DFT results

We ran HSE06 ΔSCF on r2SCAN+rVV10 geometries on a C atom (in C5H2F6O2; bonded to H and 2 C) of reacted hexafluoroacetylacetone (enol) (inserted into a surface Si-Si bond) on Si(100)-(2×1), with one OH and one H on each dimer, and every OH on the same side of the row (coverage 0.85 per nm²) (remark: its lab check passed, but had no case like this; other products may be lower) and found that its C 1s XPS binding energy referred to the vacuum level of the surface before adsorption and calibrated to a single measured peak is 289.45 eV. We ran PBEsol ΔSCF on r2SCAN+rVV10 geometries on a C atom (in C5MoO5; bonded to O and Mo; C-O 1.14 Å, C-Mo 2.00 Å; one of 2 alike) of reacted Mo(CO)6 (split into C5MoO5 (on Ir and O) and CO (on Ir)) on Ir(111) surface with a 1/4 ML (2×2) oxygen overlayer in fcc hollow sites (coverage 0.98 per nm²) (remark: its lab check passed, but had no case like this; other products may be lower) and found that its BE(C 1s) relative to the Fermi edge with single-line experimental calibration is 285.74 eV. When a C atom (in CH2O2; bonded to H and 2 O, and to C of the surface) of reacted HCOOH (turned into C2H5O2 (with CH3 from the slab, on Si)) on α-cristobalite SiO₂(101) surface with 2.4 OSi(CH3)3 and 2.4 OH groups per nm² (coverage 0.61 per nm²) is calculated with PBEsol ΔSCF on r2SCAN+rVV10 geometries (remark: its lab check passed, but had no case like this; one of several forms of this termination; other products may be lower), the C 1s XPS binding energy referred to the vacuum level of the surface before adsorption and calibrated to a single measured peak is 292.83 eV. We ran HSE06 ΔSCF on r2SCAN+rVV10 geometries on a C atom (in C3H7Cl2Si; bonded to 3 H and C) of the adsorbed product of the step N-H* + Si(nPr)Cl3 → N-Si(nPr)Cl2* + HCl on β-Si3N4(0001) with 6.0 NH2 and 6.0 NH per nm² (coverage 0.67 per nm²) (remark: its lab check passed, but had no case like this; the product may have lower forms) and found that its C 1s XPS binding energy referred to the vacuum level of the surface before adsorption and calibrated to a single measured peak is 289.21 eV. When a C atom (bonded to 3 H and C) of intact adsorbed Pt(MeCp)Me3 on clean amorphous InGaZnO₄ surface (coverage 0.86 per nm²) is calculated with HSE06 ΔSCF on r2SCAN+rVV10 geometries (remark: its lab check passed, but had no case like this; one small patch, and a learned potential made the glass), the C 1s XPS binding energy referred to the vacuum level of the surface before adsorption and calibrated to a single measured peak is 291.21 eV. We ran r2SCAN ΔSCF on r2SCAN+rVV10 geometries on a C atom (bonded to 2 H, C and I) of intact adsorbed EtI on clean Mo(110) (coverage 0.89 per nm²) (remark: its lab check passed, but had no case like this; at best metastable, as a reacted form is lower) and found that its BE(C 1s) relative to the Fermi edge with single-line experimental calibration is 283.75 eV. When a C atom (in C2H5S; bonded to 2 H, C and S) of reacted EtSH (split into C2H5S (on Ru) and H (on Ru)) on pristine RuAl(110) (coverage 1.00 per nm²) is calculated with r2SCAN ΔSCF on r2SCAN+rVV10 geometries (remark: its lab check passed, but had no case like this; other products may be lower), the BE(C 1s) relative to the Fermi edge with single-line experimental calibration is 284.50 eV. When a C atom (bonded to O and Co; C-O 1.18 Å, C-Co 1.67 Å) of intact adsorbed CoCp(CO)2 on amorphous Al2O3 with 7.2 F per nm² (coverage 0.90 per nm²) is calculated with PBEsol ΔSCF on r2SCAN+rVV10 geometries (remark: its lab check passed, but had no case like this; one small patch, and a learned potential made the glass; the surface is metastable, as it has a lower form; a bond of the surface opens), the C 1s XPS binding energy referred to the vacuum level of the surface before adsorption and calibrated to a single measured peak is 293.47 eV. We ran RPBE ΔSCF on r2SCAN+rVV10 geometries on a C atom (in C4H11OSi; bonded to 3 H and C) of reacted SiMe3(OEt) (split into C4H11OSi (on Ru) and CH3 (on Ru)) on bare Ru(0001) (coverage 0.99 per nm²) (remark: its lab check passed, but had no case like this; other products may be lower; the hole is probably overscreened in this small cell; a charge-transfer final state, so the main line may lie higher) and found that its BE(C 1s) relative to the Fermi edge with single-line experimental calibration is 284.91 eV. When a C atom (bonded to 3 H and Si; one of 6 alike) of intact adsorbed SiMe3(NHSiMe3) on hydroxylated monoclinic ZrO2(-111), with 4.5 bridging OH per nm² (coverage 0.75 per nm²) is calculated with r2SCAN ΔSCF on r2SCAN+rVV10 geometries (remark: its lab check passed, but had no case like this; a bond of the surface opens), the C 1s XPS binding energy referred to the vacuum level of the surface before adsorption and calibrated to a single measured peak is 289.20 eV. We ran RPBE ΔSCF on r2SCAN+rVV10 geometries on a C atom (bonded to H and 2 C; 3.0 Å above the adsorbate-free surface's top heavy atom) of intact adsorbed pyridine on bare C54-TiSi2(001) (coverage 0.64 per nm²) (remark: its lab check passed, but had no case like this; the thin slab distorts; the surface is metastable, as it has a lower form) and found that its BE(C 1s) relative to the Fermi edge with single-line experimental calibration is 284.27 eV. When a C atom (in C3H9Si; bonded to 3 H and Si; one of 3 alike) of the adsorbed product of the step O-H* + SiMe3Cl → O-SiMe3* + HCl on HfO₂(1̄11) (monoclinic, hydroxylated, 2.3 terminal OH nm⁻² + 2.3 bridging OH nm⁻²) (coverage 0.76 per nm²) is calculated with PBEsol ΔSCF on r2SCAN+rVV10 geometries (remark: its lab check passed, but had no case like this; the product may have lower forms), the C 1s XPS binding energy referred to the vacuum level of the surface before adsorption and calibrated to a single measured peak is 289.11 eV. When a C atom (bonded to 2 H, O and C; one of 2 alike) of gaseous ethylene glycol (isolated molecule) is calculated with PBEsol ΔSCF on r2SCAN+rVV10 geometries, the C 1s BE (vs. E_vac, one-point calibration to experiment) is 292.32 eV and the ΔBE(C 1s) vs. gas-phase CH₄ (reference C bonded to 4 H) is 1.48 eV. We ran PBEsol ΔSCF on r2SCAN+rVV10 geometries on a C atom (in C6H18N3Si; bonded to 3 H and N; C-N 1.45 Å) of reacted SiH(NMe2)3 (split into C6H18N3Si (on Rh) and H (on Rh)) on clean Rh(111) (coverage 1.01 per nm²) (remark: its lab check passed, but had no case like this; other products may be lower; the hole is probably overscreened in this small cell) and found that its BE(C 1s) relative to the Fermi edge with single-line experimental calibration is 285.33 eV.